Q: What does r2SCAN+rVV10 give for ordered KSe0.5S1.5 (P21/c)?
A: The closest Se–S contact distance is 2.18 Å and the closest K–S contact distance is 3.10 Å.

Task: estimate the r2SCAN+rVV10 result for Cs3AgSn2Cl9 (P-3m1).
Answer: closest Sn–Cl contact distance 2.62 Å, closest Ag–Cl contact distance 2.66 Å and closest Cs–Cl contact distance 3.71 Å

Q: What does r2SCAN give for Ca2AgGa (Fm-3m)?
A: The closest Ca–Ag contact distance is 3.18 Å and the closest Ca–Ga contact distance is 3.18 Å.

Q: What does r2SCAN+rVV10 give for C7H6ClNS (P-1)?
A: The closest H–N contact distance is 1.01 Å, the closest C–H contact distance is 1.08 Å, the closest C–N contact distance is 1.32 Å, the NN C–C separation is 1.38 Å, the closest C–S contact distance is 1.68 Å and the closest C–Cl contact distance is 1.74 Å.

Task: estimate the r2SCAN result for Hf2IrGa3 (Cm).
Answer: closest Ir–Ga contact distance 2.46 Å, NN Ga–Ga separation 2.52 Å, closest Hf–Ir contact distance 2.80 Å and closest Hf–Ga contact distance 2.84 Å

Task: estimate the r2SCAN result for PtAg3 (R-3m).
Answer: NN Ag–Ag separation 2.84 Å and NN Pt–Pt separation 2.84 Å

Task: estimate the r2SCAN+rVV10 result for AuGaCl5 (C2/c).
Answer: closest Ga–Cl contact distance 2.13 Å and closest Au–Cl contact distance 2.35 Å

Task: estimate the r2SCAN result for LaPdGa2 (Cmmm).
Answer: closest Pd–Ga contact distance 2.51 Å and closest La–Pd contact distance 3.29 Å

Task: estimate the r2SCAN+rVV10 result for KLiAl2I8 (P-3).
Answer: closest Al–I contact distance 2.54 Å, closest Li–I contact distance 2.97 Å and closest K–I contact distance 4.10 Å

Q: What does r2SCAN give for TiTa8Nb2 (C2/m)?
A: The NN Nb–Nb separation is 2.83 Å, the NN Ta–Ta separation is 2.84 Å, the closest Ta–Nb contact distance is 2.85 Å and the closest Ti–Ta contact distance is 2.86 Å.

Q: What does r2SCAN give for InTaO4 (I41md)?
A: The closest Ta–O contact distance is 1.92 Å and the closest In–O contact distance is 2.08 Å.

Task: estimate the r2SCAN result for potassium yttrium double sulfate (P-3).
Answer: closest S–O contact distance 1.44 Å, closest Y–O contact distance 2.24 Å and closest K–O contact distance 3.07 Å

Q: What does r2SCAN give for Lu15ZrO24 (C2)?
A: The closest Zr–O contact distance is 2.09 Å and the closest Lu–O contact distance is 2.18 Å.

Task: estimate the r2SCAN result for La2MgZn2 (Cmmm).
Answer: NN Zn–Zn separation 2.70 Å, closest Mg–Zn contact distance 3.13 Å and closest La–Zn contact distance 3.18 Å

Task: estimate the r2SCAN result for ScCo2Sb (Fm-3m).
Answer: closest Co–Sb contact distance 2.68 Å and closest Sc–Co contact distance 2.68 Å

Task: estimate the r2SCAN+rVV10 result for C26H24Cd2N6O14 (P-1).
Answer: closest H–O contact distance 0.97 Å, closest H–C contact distance 1.08 Å, closest N–O contact distance 1.22 Å, closest C–O contact distance 1.25 Å, closest N–C contact distance 1.33 Å and NN C–C separation 1.37 Å